[r²SCAN with HSE06 band edges] In3GaO6 (R-3), Cl on O's site, site 18f at 0.02 0.2 0.4, in the growth that favours it most (remark: further charges may be stable): defect formation energy with EF halfway between the VBM and CBM = 0.09 eV
[r²SCAN+rVV10] monoclinic IrH2Cl6 (C2/c): calculated energy gap including spin-orbit interaction = 0.44 eV
[DFT (r2SCAN)] Sc3Zr3IrTe2 (P-62m): electric field gradient (EFG) Vzz at iridium nuclei = 38.1 ×10²¹ V/m², asymmetry parameter of the electric field gradient at Ir = 0.00, Ir NQCC (absolute value) = 752 MHz, Ir NQR frequency ν_NQR (highest line) = 376 MHz
[DFT (r2SCAN)] tetragonal LaScPt (P4/nmm): electric field gradient (EFG) Vzz at lanthanum nuclei = 4.13 ×10²¹ V/m², La NQCC (absolute value) = 20.6 MHz, La NQR frequency ν_NQR (highest line) = 4.41 MHz
[r²SCAN+U] monoclinic Ce5Nb2O12 (C2/m): average Bader volume of Ce = 18.2 Å^3, average Bader volume of Nb = 9.7 Å^3, average Bader volume of O = 14.8 Å^3
[HSE06 with spin–orbit coupling] Ca6SnO8 (Fm-3m), holes: Seebeck coefficient at room temperature and a carrier concentration of 1e+18 cm⁻³ = 781 μV/K, Seebeck coefficient at room temperature and a carrier concentration of 1e+19 cm⁻³ = 583 μV/K, Seebeck coefficient at room temperature and a carrier concentration of 1e+20 cm⁻³ = 386 μV/K, Seebeck coefficient at room temperature and a carrier concentration of 1e+21 cm⁻³ = 198 μV/K
[r²SCAN+rVV10 shifted to the HSE06 gap] triclinic C15H10BrFO (P-1): Abbe value = 9.1
[DFT (r2SCAN)] monoclinic Hf2ZrNi2Pt2As4 (Pm): AU = 0.14
[r²SCAN with spin–orbit coupling] hexagonal FeIrGa (P-62m): orbital moment per Ga atom (M ∥ c) = -0.006 Bohr magnetons, orbital moment μL of Fe for spins parallel to the a axis = 0.089 Bohr magnetons, orbital moment μL of Ga for spins parallel to the a axis = -0.005 Bohr magnetons
[HSE06 with spin–orbit coupling] Cs2S2O8 (P21/c), holes (remark: The holes are so heavy that they may hop rather than move in bands, which the calculation assumes): Seebeck coefficient at 900 K and a carrier concentration of 1e+18 cm⁻³ = 870 μV/K, Seebeck coefficient at 900 K and a carrier concentration of 1e+19 cm⁻³ = 671 μV/K, Seebeck coefficient at 900 K and a carrier concentration of 1e+20 cm⁻³ = 472 μV/K, Seebeck coefficient at 900 K and a carrier concentration of 1e+21 cm⁻³ = 272 μV/K
[r²SCAN+rVV10] rhombohedral CsRb2Au3P2 (R-3m): electric field gradient (EFG) Vzz at gold nuclei = -56.8 ×10²¹ V/m², asymmetry parameter of the electric field gradient at Au = 0.06, Au NQCC (absolute value) = 751 MHz, Au NQR frequency ν_NQR (highest line) = 376 MHz
[r²SCAN+rVV10] monoclinic Rb2AuCdO (P2_1/m), 197Au Mössbauer spectrum: quadrupole splitting ΔEQ of Au = -3.59 mm/s, electric field gradient (EFG) Vzz at gold nuclei = -33.1 ×10²¹ V/m², asymmetry parameter of the electric field gradient at Au = 0.36